BEEF-vdW run on tetragonal Ca2SrZr2O7 (calcium strontium zirconium oxide) in I4/mmm, tetragonal finished: hole mass (harmonic mean over directions) = 1.449 m_e
WC run on rhombohedral Ca2ZrPbO6 (calcium zirconium lead oxide) in R3, rhombohedral (remark: doubtful) finished: hole mass (harmonic mean over directions) = 2.346 m_e
vdW-DF3-opt1 run on CdSiF6 in R-3 (remark: doubtful) finished: hole mass (harmonic mean over directions) = 2.526 m_e
r2SCAN run on LiTiRhSi in F-43m (remark: doubtful) finished: hole mass (harmonic mean over directions) = 0.952 m_e